{"formula": "trigonal Ag3BrI2", "sg": "P-3m1", "xc": "r2SCAN meta-GGA", "hole mass (harmonic mean over directions) [m_e]": 0.496}
{"formula": "orthorhombic B5N2P3", "sg": "Imm2", "xc": "GGA-PBE", "remark": "doubtful", "hole mass (harmonic mean over directions) [m_e]": 0.307}
{"formula": "tetragonal MgSnO2", "sg": "P4mm", "xc": "PBE+D3(BJ)", "remark": "doubtful", "hole mass (harmonic mean over directions) [m_e]": 1.690}
{"formula": "ZrWO5", "sg": "I4mm", "xc": "GGA-PBE", "remark": "doubtful", "hole mass (harmonic mean over directions) [m_e]": 1.553}
{"formula": "theta-alumina", "xc": "AM05", "hole mass (harmonic mean over directions) [m_e]": 3.759}
{"formula": "orthorhombic Cs2Sn2Cl5Br", "sg": "Cmmm", "xc": "AM05", "hole mass (harmonic mean over directions) [m_e]": 0.063}
{"formula": "rhombohedral Cs2LiInCl6", "sg": "R-3m", "case": "+0.8% biaxial strain in the (0001) plane", "xc": "r2SCAN meta-GGA", "hole mass (harmonic mean over directions) [m_e]": 1.766, "energy relative to the unstrained cell [meV/atom]": 0.346, "mean in-plane stress, positive in tension [GPa]": 0.315}
{"formula": "ilmenite magnesium metastannate", "case": "at 2.5 GPa", "xc": "r2SCAN meta-GGA", "hole mass (harmonic mean over directions) [m_e]": 1.863}